First-principles data

Crystal	Symmetry	System	Method	Remark	Result
pair of neutral Ti and I atoms in vacuum	-	lowest electronic state found, spin-unrestricted	scalar-relativistic r²SCAN	-	expectation value of S² (0.25 Å apart) 1.00; expectation value of S² (0.3 Å apart) 1.76; expectation value of S² (0.35 Å apart) 0.97; expectation value of S² (0.4 Å apart) 0.75; expectation value of S² (0.45 Å apart) 0.76; expectation value of S² (0.5 Å apart) 0.76
F-decorated O vacancy near the interface of amorphous HfO2 on amorphous In3GaZn2O8	-	1.2 Å into the amorphous In3GaZn2O8 from interface 1	r²SCAN	one site in one model; the defect moves or rebonds away from this site; a lower structure may be missing; not checked against measurements	binding energy (positive if bound) relative to a free F atom (Fermi level at the VBM of amorphous In3GaZn2O8) 3.63 eV; binding energy (positive if bound) relative to a free F atom (Fermi level at mid-gap of amorphous In3GaZn2O8) 4.22 eV; binding energy (positive if bound) relative to a free F atom (Fermi level at the CBM of amorphous In3GaZn2O8) 4.81 eV
hydrogenated amorphous SiCN with 39 atomic percent hydrogen (simulated as Si36N22C28H54)	-	reaction Si-H + H2O → Si-OH + H2 of one molecule with one Si-H bond, mean over 3 typical bonds	PBE0-D3(BJ) on r²SCAN+rVV10 geometries	barely checked against measurements; the glass is a bond-switching model; probably about 0.2 eV too low, to judge by coupled cluster on molecules	transition-state energy (relative to the free gas and the empty glass) 1.55 eV; activation barrier (from the molecule's lowest state beside the bond) 2.01 eV
Mn at the (10-12)[1-210] symmetric tilt grain boundary in hcp Ru	-	substituting for Ru, 2.92 solute atoms per nm²	PBEsol + Landauer transport	the same calculation in r2SCAN missed its lab check on pure metals' clean boundaries; what a magnetic solute adds depends strongly on the functional; the functionals differ on the solute's moment; may not be converged	specific resistance added to the clean boundary's -0.027 fΩ m²; specific resistance 0.517 fΩ m²; mean electron reflection probability 47.2 %; Landauer conductance per area 0.9131 ×10¹⁵ S/m²
thermal-mode ALD Rh on Rh(111) (precursor: Rh(2,4-pentanedionate)(CO)2, co-reactant: H2O2)	-	doses: 10 Pa for 2 s then 100 Pa for 10 s, with 5 s purges, acac: acetylacetonate	a mean-field microkinetic model on optB88-vdW//rev-vdW-DF2 (worse than guessing on published processes)	this model missed its lab check; the model has no sink for the precursor's carbon, so any that stays limits growth; saturation is unsure, as dense layers rebuild the surface; unlimited, CVD-like growth from an endless supply of gas, with solid C favoured	net Rh growth per cycle (300 °C) 26 atoms/nm²; net Rh growth per cycle (400 °C) 510 atoms/nm²
slab model of the orthorhombic Pca21 Hf0.5Zr0.5O2 (110) surface (free-standing, 8 cation layers)	-	polar axis c, Hf and Zr in alternate planes, with 4 H2O taken up on each face per 37 Å² cell	r²SCAN+rVV10	not checked against measurements	effective coordination number in cation layer 1 (counted from the surface, mean of both faces) 6.7; effective coordination number in cation layer 2 (counted from the surface, mean of both faces) 6.5; effective coordination number in cation layer 3 (counted from the surface, mean of both faces) 6.8; effective coordination number in cation layer 4 (counted from the surface, mean of both faces) 6.7
amorphous phase of InGaZnO4 (270 K/ps quench)	-	Ga atom (bonded to 4 O; to 5 O without the defect; 2.21 Å from the defect) at an O vacancy (charge +2; the missing O was bonded to 1 In, 1 Ga and 2 Zn; nearest metals Ga at 2.2 Å, In at 2.4 Å, Zn at 2.7 Å, Zn at 2.9 Å and Ga at 3.3 Å)	r²SCAN	such values missed their lab check; a learned potential made the glass	quadrupole coupling C_Q of ⁷¹Ga 17.2 MHz; field-gradient asymmetry η 0.77
SiF3I/δ-Ni2Si(100) (Ni-terminated, axes b < a < c)	-	-	optB88-vdW//rev-vdW-DF2	the same calculation in rev-vdW-DF2 missed its lab check on binding energies	harmonic free energy of adsorption at 10 Pa (200 °C) 0.40 eV; harmonic free energy of adsorption at 10 Pa (300 °C) 0.64 eV; harmonic free energy of adsorption at 10 Pa (400 °C) 0.88 eV
GaN, layered hexagonal, buckling suppressed by constraint, B dopant on 16.7% of cation sites	-	clamped to the wurtzite phase's (0001) plane at -3% biaxial strain, one quasi-random Ga40B8N48 cell	r²SCAN	not checked against measurements	energy relative to the wurtzite film 425.7 meV per formula unit
vacant O site in amorphous In–Zn oxide (In:Zn = 2:1)	-	-	r²SCAN	a learned potential made the glass; not checked against measurements; the RPA puts such levels lower in energy; leaves out sites that trap nothing; some of its traps are shallow in r2SCAN, and may ionise in a larger cell	standard deviation over sites of the transition level (+2/0) 0.33 eV; standard deviation over sites of the transition level (+2/0, after any downhill hop at each charge) 0.31 eV; standard deviation over sites of the transition level (+2/0, with both charges kept at one site) 0.35 eV
clean (110) facet of Mo	-	reaction ZnEt2 → C4H9Zn* + H* (by C-H scission; ZnEt2 = diethylzinc), 1.12 nm² cell, gas at 10 Pa	transition-state theory on optB88-vdW//r²SCAN+rVV10	r2SCAN+rVV10 missed its lab check on sticking probabilities; with estimated vibrations	Arrhenius activation energy of the reaction from the adsorbed state (250 °C) 0.18 eV; log10 of the rate constant of the reaction from the adsorbed state in s⁻¹ (250 °C) 11.6; log10 of the reaction probability per collision (250 °C) 0.0
amorphous multicomponent oxide with In, Ga and Zn cations in a mole ratio of 1:3:2	-	Zn atom (bonded to 4 O; 3.71 Å from the defect) at an O vacancy holding two H (charge 0; as two H on metals; the missing O was bonded to 1 In, 1 Ga and 2 Zn; nearest metals Zn at 1.7 Å, Ga at 1.9 Å, Zn at 2.3 Å, In at 2.4 Å and Zn at 3.5 Å)	HSE06 on r²SCAN geometries	such values missed their lab check; a learned potential made the glass	quadrupole coupling C_Q of ⁶⁷Zn 31.6 MHz
diffusion of P along the Σ9 (221)[1-10] symmetric tilt grain boundary of fcc Cu	-	-	GGA-PBEsol	the same calculation in r2SCAN missed its lab check	segregation energy from its most stable site in bulk Cu (negative if bound) -0.57 eV
rutile TiO2 with 2 Y for Ti and 1 O vacancy in 8 formula units	-	lowest arrangement found, (110) film clamped to the lattice of SnO2, space group Imm2, the ideal rutile cell's axes a ≤ b	GGA-PBEsol	not checked against measurements; for one orientation of the dopants; undoped rutile TiO2 comes out much too soft; includes local shifts around the defects	mean polar displacement of Ti along a 0.082 Å; mean polar displacement of Ti along b 0.082 Å; mean polar displacement of Ti along c 0.000 Å; ionic polarization from formal charges 11.6 μC/cm²
O-site N dopant in amorphous InGaZnO (In/Ga/Zn = 3/2/1)	-	at an O site originally bonded to Ga at 1.86 Å, Ga at 1.95 Å, In at 2.15 Å	DD-PBE0	a learned potential made the glass; not checked against measurements, and a related check on crystals missed; one site in one model	reaction energy of filling the O vacancy (negative if favourable) (from ½N2, charge 0 when empty and -1 when filled, Fermi level at the conduction band minimum) -0.62 eV; reaction energy of filling the O vacancy (negative if favourable) (from ½N2, charge +2 when empty and -1 when filled, Fermi level at the conduction band minimum) -0.68 eV
MoCl5···SiH(NH2)3 reactant complex on the gas-phase pathway to MoHCl4 + SiCl(NH2)3	-	doublet; second reactant: a molecular model of a hydride on nitride; surface modeled: silicon nitride	ωB97X-D3(BJ)	-	entropy at 298 K and 1 bar relative to the separated reactants -184.9 J/(mol K); Mo-N distance (additional bond between the two reactants) 2.26 Å; Mo-N Mayer bond order (additional bond between the two reactants) 0.51; total Hirshfeld charge on the first reactant's atoms -0.18 e; net spin population on the first reactant's atoms 1.00
reaction tmm* → CH2C(CH)CH2* + H* on Si-terminated tetragonal MoSi2(112)	-	tmm: trimethylenemethane	rev-vdW-DF2	-	C-H distance in the transition state (breaking bond) 1.67 Å; magnitude of the transition state's imaginary frequency (rigid slab) 639 cm-1; net Bader charge on the adsorbate in the transition state -1.67 e; zero-point correction to the forward barrier -0.16 eV
beta-Ga2O3	-	La dopant on a Ga site (La(Ga)), octahedral Ga site, neutral, 1e20 defects/cm³	HSE06 (partly with r²SCAN force constants) + T-matrix and Boltzmann transport	the same calculation in r2SCAN missed its lab check	mean phonon-defect scattering rate (1.5 THz) 180 ns⁻¹; mean phonon-defect scattering rate (2 THz) 37 ns⁻¹; mean phonon-defect scattering rate (3 THz) 120 ns⁻¹; mean phonon-defect scattering rate (4 THz) 91 ns⁻¹; mean phonon-defect scattering rate (6 THz) 89 ns⁻¹
alpha-quartz SiO2	P3221, No. 154	F dopant on an O site (F(O)), in its lowest form at each charge	HSE	not checked against measurements	transition level above valence band (+1/-1) 5.19 eV; pressure coefficient of the transition level's height above the valence band (+1/-1) 3 meV/GPa; pressure coefficient of the transition level's depth below the conduction band (+1/-1) 102 meV/GPa
amorphous In-Zn oxide (In:Zn = 1:3)	-	In atom (bonded to 5 O; 2.82 Å from the defect) at an O vacancy (charge +2; the missing O was bonded to 3 In and 1 Zn; nearest metals Zn at 1.7 Å, In at 2.6 Å, In at 2.7 Å, In at 2.8 Å and Zn at 3.2 Å)	HSE06 on r²SCAN geometries	such values missed their lab check, which had only other elements; a learned potential made the glass; includes a lasting rearrangement of the glass	quadrupole coupling C_Q of ¹¹⁵In 268 MHz
non-crystalline In-Zn oxide of metal composition In:Zn = 1:5	-	Zn atom (neighbours O at 1.90, 1.96 and 1.96 Å; nearest metal Zn at 2.69 Å; 2.03 Å from the defect) at an O vacancy (charge +1; the missing O was bonded to 4 Zn; nearest metals Zn at 1.8 Å, Zn at 1.9 Å, Zn at 2.0 Å, Zn at 2.5 Å and Zn at 3.2 Å)	LAK on r²SCAN geometries	not checked against measurements; a learned potential made the glass; the isotropic part lacks core polarization; this form is never the stable one in HSE06	isotropic ⁶⁷Zn hyperfine coupling 89.0 MHz; principal ⁶⁷Zn hyperfine value (smallest in size) 81.0 MHz; principal ⁶⁷Zn hyperfine value (middle in size) 83.0 MHz; principal ⁶⁷Zn hyperfine value (largest in size) 103 MHz
clean Si(100)-p(2×2) with buckled dimers	-	C atom (in C3H9OSi; bonded to 3 H and Si; one of 3 alike) of reacted SiMe3(OMe) (split into C3H9OSi (on Si) and CH3 (on Si)), coverage 0.85 per nm²	r²SCAN ΔSCF on r²SCAN+rVV10 geometries	not checked against measurements; other products may be lower	core-level C 1s binding-energy shift (relative to C bonded to 3 H and Si in gaseous SiMe3(OMe)) -0.68 eV; initial-state part of the C 1s shift (relative to C bonded to 3 H and Si in gaseous SiMe3(OMe)) 0.82 eV; final-state (screening) part of the C 1s shift (relative to C bonded to 3 H and Si in gaseous SiMe3(OMe)) -1.50 eV
gas-phase dissociative electron attachment e⁻ + nPrSH → CH3CH2CH2S⁻ + H	-	parent molecule: 1-propanethiol	B2GP-PLYP-D3(BJ)//ωB97X-D3(BJ)	not checked against measurements	thermochemical threshold energy at 0 K 1.72 eV
the gas-phase dissociative ionization e⁻ + WClBr → WBr + Cl⁺ + 2 e⁻	-	-	B2GP-PLYP-D3(BJ)//ωB97X-D3(BJ)	not checked against measurements; a ground state's spin is unsure	thermochemical threshold energy at 0 K 17.47 eV
LaAlO3 in the amorphous state	-	reaction La-O + NH3 → La-NH2 + H-O of one molecule with one La-O bond, at one 2.79 Å bond picked for a low transition state, with the attacked La bonded to 6 O, and the leaving O to 4 La at angles of 87°, 127° and 130° to the bond	PBE0-D3(BJ) on r²SCAN+rVV10 geometries	a learned potential made the glass; the attacked bond doesn't fully break	computed gap of the cell at Γ (at the transition state) 6.13 eV; computed gap of the cell at Γ (in the product) 6.09 eV
reaction SiH3CH3* → CH3* + SiH3* on Si-terminated IrSi(011) (axes b < a < c)	-	-	RPBE//rev-vdW-DF2	it probably has a faster way to split; further bonds break past the saddle; the reactant is unbound in this method, so this means little	activation barrier from the adsorbed reactant 1.75 eV
adsorbed PF2 on Al/Co-terminated CoAl(110)	-	-	rev-vdW-DF2	this method missed its lab check	formation energy (against HF(g), PH3(g) and H2(g)) -2.91 eV
gas-phase dissociative electron attachment e⁻ + AcOMe → CH3C(O)OCH2⁻ + H	-	parent molecule: methyl acetate	PBE0-D3(BJ)//ωB97X-D3(BJ)	not checked against measurements	thermochemical threshold energy at 0 K 3.63 eV
periclase (MgO)	-	Rh dopant on a Mg site (Rh(Mg)), charge +1, no free-carrier scattering, 1e20 defects/cm³	PBEsol (partly with r²SCAN force constants) + T-matrix and Boltzmann transport	the same calculation in r2SCAN missed its lab check on dopants that give free carriers; the defect's scattering is probably a little low	mean phonon-defect scattering rate (2 THz) 1.1 ns⁻¹; mean phonon-defect scattering rate (3 THz) 6.5 ns⁻¹; mean phonon-defect scattering rate (4 THz) 27 ns⁻¹; mean phonon-defect scattering rate (6 THz) 140 ns⁻¹; mean phonon-defect scattering rate (8 THz) 56 ns⁻¹; mean phonon-defect scattering rate (12 THz) 99 ns⁻¹
Si(001) 2×1 surface, H-terminated away from the reaction site, with one P atom in the nearest top-layer site of the same kind not bonded to the reaction site	-	reaction SiH2Cl2(g) → SiH2Cl* + Cl* (dissociative adsorption) at the two atoms of one dimer (bare Si and bare Si), no H on P, 2.36 nm² cell	rev-vdW-DF2//r²SCAN+rVV10	r2SCAN+rVV10 missed its lab check on barriers	activation barrier (from the adsorbed state) 0.09 eV; transition-state energy (relative to the separated reactants) -0.32 eV; reverse barrier 1.93 eV; overall barrier (largest rise from any state to a later one) 0.09 eV
gas-phase reaction GeH3(iBu) → GeH3 + iBu	-	-	a collision-limit estimate on CCSD(T)//PBE0-D3(BJ)	not checked against measurements	log10 of an upper bound on the high-pressure rate constant in s⁻¹ (200 °C) -16.1; log10 of an upper bound on the high-pressure rate constant in s⁻¹ (300 °C) -10.0; log10 of an upper bound on the high-pressure rate constant in s⁻¹ (400 °C) -5.7
perovskite PbTiO3	-	(001) film at -2% biaxial strain, space group P4mm, pseudocubic axes a ≤ b	GGA-PBEsol	the same calculation in PBEsol on the r2SCAN+rVV10 structure missed its lab check	optical permittivity along a 7.45; optical permittivity along b 7.45; optical permittivity along c 6.92